Formula  System  Method  Remark  Defect level (+1/0) above the valence band edge of monolayer WS2 [eV]
W_Hf near the interface of monolayer WS2 capped with amorphous HfO2  6-coordinated site (all O) in amorphous HfO2, 2.3 Å away from interface 1  HISS  one site in one model; one charge is only metastable; the same calculation in HSE06 missed its lab check  2.87